Calculated properties

Formula  Space group  Theory  Result
BaNi$_{2}$As$_{4}$  Fddd  r2SCAN  atomic volume 20.9 A^3/atom
KOsOCl$_{4}$  C2/m  r²SCAN+rVV10  cohesion energy calculated with SO coupling 3.74 eV per atom
BiMgF6  P-31c  r2SCAN  atomic volume 13.9 A^3/atom
BaNi$_{2}$P$_{2}$  I4/mmm  r2SCAN  λ at the reflectance dip 550 nm; dip reflectivity R$_{dip}$ 28 %
La$_{6}$MgAg$_{5}$  Immm  r2SCAN  (ρλ)_max (worst transport axis) 20.5 ×10⁻¹⁶ Ω m²
Yb2MgS4  Fd-3m  HSE06  maximum magnitude of the atomic-sphere moment μ(Yb) 0.98 μB
Ti$_{3}$Ru$_{2}$Zn  P4/mmm  r2SCAN  real permittivity ε′ at 633 nm 6.3; ε$_{2}$ at 633 nm 31
Tl3MnV2F9  P-3m1  r²SCAN+U  6s-projected electron count per Tl site in the occupied bands 1.9; occupied Tl 6s band centre relative to the VBM -4.98 eV; 6p-projected electron count per Tl site in the occupied bands 0.5; occupied Tl 6p band centre relative to the VBM -6.30 eV; 3d-projected electron count per Mn site in the occupied bands 5.1; occupied Mn 3d band centre relative to the VBM -3.66 eV